First-principles data

1. CaGe (Cmcm), (001) surface, 11.8 Å film: LDA work function 3.69 eV
2. ordered Ga0.5Al0.5 (Aem2), Pb_Ga, sublattice concentration 1/16: revPBE (remark: doubtful: it includes the strain energy of another functional's geometry) substitution energy 0.58 eV